formula & symmetry & system & functional & remark & result \\
\hline
tantalum carbide (TaC) & Fm-3m, No. 225 & rhodium diffusion by exchange with a vacancy, C-site substitutional–vacancy pair, vacancy also on the C site & r²SCAN & - & QTAIM charge of Rh in the ground-state configuration -1.36 e; m_Rh, lowest-energy state 0 μB; defect-induced volume change upon relaxation, lowest-energy state 11.6 Å^3; shortest Rh-Ta distance in the lowest-energy state 2.44 Å; shortest Rh-C distance in the lowest-energy state 3.16 Å \\
hydroxylated α-cristobalite SiO2(101) (single silanols, 4.9 OH/nm²) & - & reaction Y-O-H* + GaMe3 → Y-O-GaMe2* + CH4 (next cycle's ligand exchange; following O-H* + YCp3 → O-Y(C5H5)2* + CpH and then O-Y(C5H5)2* + H2O → O-Y(C5H5)(OH)* + CpH and then O-Y(C5H5)(OH)* + H2O → O-Y(OH)2* + CpH; the grafted Y is bonded to three O and one OH of the surface), 1.63 nm² surface cell & rev-vdW-DF2//r2SCAN+rVV10 & not checked against measurements; a surface group had already gained or lost an atom, unlike in the equation; the starting fragment isn't quite the equation's & ΔE_ads of the pre-reaction complex (negative when bound) -1.21 eV; final-state energy with the by-product desorbed, referenced to the isolated reactants -1.39 eV; reaction energy ΔEr before product desorption, referenced to the separated reactants -1.46 eV; energy of desorption of the volatile reaction product 0.07 eV \\
bare CoSi2(111), ending in a Si-Co-Si trilayer & - & surface Si atom (bonded to 3 Co and Si, and to Si of the adsorbate; level with the adsorbate-free surface's top heavy atom) beside reacted SiI4 (split into I2Si (on Co and Si) and 2 × I (on Co and Si)), coverage 0.91 per nm² & r2SCAN ΔSCF on r2SCAN+rVV10 geometries & its lab check passed, but had no case like this; other products may be lower & BE(Si 2p3/2) relative to the Fermi edge with single-line experimental calibration 99.10 eV; XPS chemical shift of Si 2p3/2 from the substrate component -0.29 eV; initial-state part of BE(Si 2p3/2) − BE(substrate Si 2p3/2) -0.15 eV; final-state component of the Si 2p3/2 CLS (referenced to the substrate line) -0.14 eV \\
wurtzite GaN with Sr on 25% of the cation sites and Si on 25% of the cation sites & - & stress-free, one quasi-random Ga24Sr12Si12N48 cell & r2SCAN+rVV10 & - & mean atomic charge of Ga from Bader analysis 1.62 e; mean atomic charge of Sr from Bader analysis 1.45 e; mean atomic charge of Si from Bader analysis 3.09 e; mean atomic charge of N from Bader analysis -1.95 e \\
hexagonal boron nitride & - & complex formed by beryllium at the boron position and carbon at the boron position, expt. lattice, Q = -1, spin state S = 1/2, point symmetry ≈ Cs & HSE06 & - & total net spin on boron atoms 0.35 electrons; total net spin on beryllium atoms 0.01 electrons; total net spin on carbon atoms 0.51 electrons; total net spin on nitrogen atoms 0.13 electrons \\
SiMe3Cl adsorbed on bare tetragonal SrTiO3(001), TiO2-ended & - & not dissociated, surface concentration 0.83E14 cm-2 & RPBE-D3//r2SCAN+rVV10 & not checked against measurements; the real surface's reconstruction is left out; at best metastable, as a reacted form is lower in r2SCAN+rVV10 & adsorption energy (negative if bound) -0.74 eV \\
H3PO4-facilitated water attack on cluster-modeled SiO2 (Si(OSiH3)2Cl-OSiH3) with Si-O bond rupture in an aqueous medium & - & associative pathway, 3 additional explicit waters, etchant concentration 1 mol/L & ωB97M-V/C-PCM//B3LYP-D4 & this method missed its lab check & Gibbs free energy of association of the separated reactants into the reactant complex at 25 °C 36.0 kJ/mol; free energy of intermediate 2 (an adduct) with respect to the isolated reactants at 25 °C 44.5 kJ/mol; ΔG(separated reactants → Si-O cleavage TS3) at 25 °C 57.1 kJ/mol \\
monoclinic hafnium oxide & - & complex formed by barium at the hafnium position and tantalum at the hafnium position, spin state with total moment 0 μB for defect charge -1 and 1 μB for defect charge -2 & DD-r2SCAN & such barriers missed their lab check, and real ones can be far lower & electron capture barrier from Marcus theory (initial charge state -1) 0.01 eV \\
single tantalum adatom at an A-type step, with its square microfacet, on Ir(111) & - & - & RPBE & the same calculation in r2SCAN+rVV10 missed its lab check on metal adatoms & adsorption energy at the step foot, relative to the free atom (negative = bound) -8.905 eV \\
a free-standing (001) film of 6 cation layers cut from polar orthorhombic (Pca21) ZrO2 & - & polar axis c, 1×2 cell, with 2 × (OH⁻ added on the positive face and H⁺ added on the negative face), doped with 2 In for Zr and 1 O vacancy per 53 Å² cell, dopants in the outermost cation layer at the polarization's negative face & LDA on r2SCAN+rVV10 geometries & not checked against measurements & E_sol per In (bixbyite In2O3 → monoclinic ZrO2) -0.260 eV per In \\
CH3CCH adsorbed on Al/Cu-terminated η2-CuAl(001) (axes b < c < a) & - & - & detailed balance with unit sticking on r2SCAN+rVV10//rev-vdW-DF2 & the same calculation in rev-vdW-DF2 missed its lab check on binding energies & log10 of the rate constant for desorption in s⁻¹ at 200 °C -3.0; log10 of the rate constant for desorption in s⁻¹ at 300 °C 0.5; log10 of the rate constant for desorption in s⁻¹ at 400 °C 2.9 \\
bare anatase TiO2(101) & - & reaction Ti* + 4 CH3COOH(g) → Ti vacancy holding 4 H + Ti(CH3COO)4(g) at a top Ti atom (originally bonded to 5 O), 1.55 nm² cell & r2SCAN+rVV10 & this method missed its lab check on which materials etch; the last uptake includes an O atom's return to its site & overall reaction energy per atom removed -1.22 eV \\
Mo-on-Mo(111) thermal ALD (precursor: Mo(N(CH3)2)4, reactant: CH3OH) & - & doses: 10 Pa for 2 s then 100 Pa for 10 s, with 5 s purges & a mean-field microkinetic model on rev-vdW-DF2 (worse than guessing on published processes) & this model missed its lab check; the model has no sink for the precursor's carbon, so any that stays limits growth; saturation is unsure, as dense layers rebuild the surface; no growth of Mo, with solid C favoured; that may be false, as this functional puts deposition too far uphill & net GPC (Mo, 100 °C) 0.00 atoms/nm²; net GPC (Mo, 200 °C) 0.00 atoms/nm²; net GPC (Mo, 300 °C) 0.00 atoms/nm²; net GPC (Mo, 400 °C) 0.00 atoms/nm² \\
(-111) facet of monoclinic ZrO2 hydroxylated to 4.5 bridging OH sites per nm² & - & band of the Zr-O stretch of O bonded to Hf and Zr (mixed with the antisymmetric Zr-O stretch of O bonded to Hf and three Zr; the lower in wavenumber of 2 such; one mode per cell) at the reacting site after the step O-H* + O-HfCl3* → (O)2HfCl2* + HCl (earlier: HfCl4 binds at O-H and loses Cl as HCl), 1.3 nm² supercell & PBEsol & the product may have lower forms & average bond length for the stretching mode 1.938 Å \\
silicon (Si) & - & complex formed by a zinc substitutional and the nickel interstitial, charge -1, spin 1/2, about Cs symmetry, nucleus: Si with 4 Si at 2.33 to 2.36 Å, 4.52 Å from the atom with the most spin, mean of 2 alike & r2SCAN on HSE06 geometries & - & Voronoi spin population of the atom 0.025 electrons \\
the reaction Ru(EtCp)2* + O* → Ru(cyclo[C(CHCH3)CHCHCHCH])(EtCp)* + OH* on Ru(10-11) & - & - & harmonic transition-state theory on optB88-vdW//rev-vdW-DF2 & the same calculation in rev-vdW-DF2 missed its lab check on barriers; an adsorbate's ring lies on the surface, and has nearly left its metal; a lower path, on which other bonds change too, may exist; the barrier may be too low, as DFT didn't follow the whole path & log10 kb (s⁻¹ per site, unit coverages) at 300 °C -18.8 \\
WZ ZnO(0001) between Mo-terminated MoN(0001) plates with no voltage across them & - & 8 cation planes thick, NiAs-type MoN strained to fit the film, single domain, planes counted from the interface that the polarization points away from & r2SCAN+rVV10 & not checked against measurements; an interface reacted & DOS at the Fermi level in cation layer 7 0.017 per eV per cation; DOS at the Fermi level in cation layer 8 0.049 per eV per cation \\
platinum (Pt) & Fm-3m, No. 225 & He_i diffusion, highest saddle point along the three-dimensional migration path, He with 4 Pt in its first coordination shell & r²SCAN & run without spin, though r2SCAN would give the crystal moments & ħω of He (softer of two modes perpendicular to the path, fixed host) 63 meV; ħω of He (stiffer of two modes perpendicular to the path, fixed host) 93 meV \\
the gas-phase dissociative ionization e⁻ + TePhCl → TePh + Cl⁺ + 2 e⁻ & - & - & PBE0-D3(BJ)//ωB97X-D3(BJ) & not checked against measurements & thermochemical onset at 0 K 15.56 eV \\
IGZO (InGaZnO4) & P2/m, No. 10 & complex formed by aluminum at the zinc position and a gallium-site vacancy, ordered cations, spin moment of 1 μB in the -1 charge state and 0 μB in the -2 charge state & HISS & one charge is never the lowest (negative U); the same atoms are lower as another defect & generalized coordinate change ΔQ, charge states -1/-2 3.43 amu^½ Å; max. atomic displacement, -1/-2 0.21 Å \\
P-4m2 phase of Si3Ge with lead substituted for 2.08% of its silicon atoms (7.5×10²⁰ dopants per cm³) & - & chemically ordered alloy, neutral supercell dopants, site coordinated by 2 Si + 2 Ge, host r2SCAN lattice constants, mm2 site symmetry, SOC neglected & LAK on r2SCAN geometries & not checked against measurements; another form is close in energy, and other methods may prefer it & number of free charge carriers in the host bands per impurity atom 0.00 \\
a-GaZnO (Ga:Zn = 5:1) & - & O atom (bonded to 3 Ga; 2.36 Å from the defect) at interstitial H (charge -1; as a hydroxyl; nearest metals Ga at 2.4 Å, Ga at 2.6 Å, Ga at 2.7 Å, Zn at 3.0 Å and Ga at 3.2 Å) & LAK on r2SCAN geometries & such values missed their lab check; a learned potential made the glass; metals trap two of the electrons & NQCC C_Q for ¹⁷O 5.56 MHz \\
gaseous PH(NEt2)2 & - & name: bis(diethylamino)phosphine & binary-encounter-Bethe (BEB) theory on G0W0 levels//ωB97X-D3(BJ) & not checked against measurements & electron-impact ionisation rate coefficient for Maxwellian electrons at kT = 2 eV 1.1e-15 m³/s; electron-impact ionisation rate coefficient for Maxwellian electrons at kT = 3 eV 7.5e-15 m³/s; electron-impact ionisation rate coefficient for Maxwellian electrons at kT = 5 eV 4.6e-14 m³/s; electron-impact ionisation rate coefficient for Maxwellian electrons at kT = 10 eV 2.3e-13 m³/s \\
oxygen vacancy after NH addition in the near-interface region of an all-amorphous SiO2-on-InGaZnO4 stack (model #2) & - & within non-crystalline InGaZnO4, 1.3 Å from interface no. 2 & TASK & one site in one model; the glass itself may hold the carrier; the passivant doesn't stay bonded at the defect; the defect moves or rebonds away from this site; includes a wider rearrangement of the stack; an unsure charge correction; the same calculation in HSE06 missed its lab check & +6/+5 trap level above the valence band edge of amorphous InGaZnO4 0.76 eV \\
amorphous 3:2:1 indium-gallium-zinc oxide & - & O atom (neighbours Ga at 1.81 Å (which has 4 O), Zn at 1.94 Å (3 O), In at 2.09 Å (5 O); 2.86 Å from the defect) at an O vacancy (charge 0; the missing O was bonded to 1 Ga and 3 Zn; nearest metals Zn at 1.6 Å, Ga at 1.7 Å, Zn at 2.3 Å, Zn at 2.5 Å and In at 3.2 Å) & r2SCAN with half a core hole & such values missed their lab check; a learned potential made the glass & ΔE_onset (O K-edge XAS, relative to the same atom without the defect) 0.23 eV; shift in the center of gravity of the O K-edge absorption relative to the same atom without the defect -0.09 eV \\
gaseous Hf(SiH3)(NMe2)3 & - & name: tris(dimethylamido)(silyl)hafnium & binary-encounter-Bethe (BEB) theory on G0W0 levels//ωB97X-D3(BJ) & not checked against measurements & total ionisation cross section σ_ion for 70 eV electrons 36.2 Å²; total ionisation cross section σ_ion for 100 eV electrons 34.7 Å²; total ionisation cross section σ_ion for 200 eV electrons 27.0 Å²; total ionisation cross section σ_ion for 500 eV electrons 15.6 Å²; total ionisation cross section σ_ion for 1000 eV electrons 9.42 Å² \\
amorphous 5:1:6 indium-gallium-zinc oxide & - & Zn atom (bonded to 4 O; to 5 O without the defect; 2.35 Å from the defect) at an O vacancy (charge 0; the missing O was bonded to 2 In and 2 Zn; nearest metals In at 1.6 Å, In at 1.9 Å, Zn at 2.3 Å, Zn at 2.7 Å and Zn at 2.9 Å) & LAK on r2SCAN geometries & such values missed their lab check; a learned potential made the glass & ⁶⁷Zn quadrupolar coupling constant C_Q 21.6 MHz \\
second intermediate in the aqueous cleavage of the Si-P bond of SiF3-PH2 (a cluster model of phosphorus-doped silicon) by HF2⁻ & - & 3 further explicit waters, etchant at 1 mol/L, associative path; at this point: adduct & B3LYP-D4/C-PCM & - & Si–P distance to the leaving group 2.378 Å \\
a-InGaO (In:Ga = 1:5) & - & Ga atom (bonded to 4 O; 2.62 Å from the defect) at an O vacancy holding two H (charge 0; as two H on metals; the missing O was bonded to 3 Ga; nearest metals Ga at 1.9 Å, Ga at 2.0 Å, Ga at 2.1 Å, Ga at 3.7 Å and Ga at 3.9 Å) & LAK on r2SCAN geometries & such values missed their lab check; a learned potential made the glass & ⁷¹Ga C_Q 23.2 MHz \\
(Sr, Hf) co-substituted perovskite BaTiO3 (2 Sr on Ba sites and 2 Hf on Ti sites per 8 formula units) & - & SG Cm, 1 SQS, stress = 0, pseudocubic a ≤ b ≤ c & PBEsol on r2SCAN+rVV10 geometries & not checked against measurements & mean Ti Born charge Z* parallel to a 6.13 e; average Born effective charge of Ti along the b axis 6.13 e; average dynamical effective charge of titanium in the c direction 5.50 e; mean Hf Born charge Z* parallel to a 6.60 e; average Born effective charge of Hf along the b axis 6.60 e; average dynamical effective charge of hafnium in the c direction 5.98 e \\
gallium nitride (GaN) & - & complex formed by boron at the gallium position and a gallium-site vacancy, charge -2, C1 symmetry, local vibrational mode: the 3rd highest of 5 found about its light atoms, in a phonon gap & r²SCAN & its lab check passed, but had no case like this; the defect has a further local mode, which wasn't calculated & harmonic vibrational frequency shift on substituting ¹⁰B for the defect's ¹¹B 4.2 cm^-1 \\
alpha-alumina & - & complex formed by carbon at the aluminum position and hafnium at the aluminum position, charge +2, atom: O with 1 C at 1.30 Å and 1 Al at 2.01 Å, 1.3 Å from the defect & PBEsol ΔSCF on r2SCAN geometries & such values missed their lab check & O 1s XPS chemical shift relative to the defect-free host 3.00 eV \\